Crystal	Symmetry	Theory	Shear modulus [GPa]	Young's modulus [GPa]
HfNbC2 (hafnium niobium carbide)	#166	r2SCAN meta-GGA	208	500
ZnBeO2 (zinc beryllium oxide)	#33	r2SCAN meta-GGA	87	224
La2CCl	#166	r2SCAN meta-GGA	34	88
Sr4Fe3O10	I4/mmm	r2SCAN+U	85	214
Mg7SiN6	#72	r2SCAN meta-GGA	90	220
La3SbN2	#59	r2SCAN+rVV10	32	84
scheelite ScVO4	-	r2SCAN meta-GGA	52	143
Y3BiSe2	P-3m1	r2SCAN meta-GGA	37	96
Hf3Cu4Si2	P-62m	r2SCAN meta-GGA	90	228
Li2Ni12Si7 (lithium nickel silicide)	#174	r2SCAN meta-GGA	47	128
Sc4PSe3	#65	r2SCAN meta-GGA	55	136
ScGa2Te4 (scandium gallium telluride)	#166	r2SCAN+rVV10	14	38